DFT results

According to r²SCAN+rVV10, In2GaAlS6 in R3 (R3 order with 50% unlike pairs) (remark: doubtful: it includes the strain energy of another functional's geometry) has a ΔEf of -0.9 eV atom⁻¹.

According to DFT (PBEsol), trigonal aluminum gallium nitride (AlGa2N3) in #156 (remark: doubtful: it includes the strain energy of another functional's geometry) has a ΔEf of -0.8 eV atom⁻¹.